DFT results

- Al(CH3CH(CH2)CH3)3 adsorbed on Al/Ni-terminated NiAl(110) precovered with 1.8 dmap per nm², 1.64 nm² cell, dmap: 1-dimethylamino-2-propoxide: rev-vdW-DF2 longest Al-C bond length within the adsorbate 1.99 Å, longest C-C bond length within the adsorbate 1.55 Å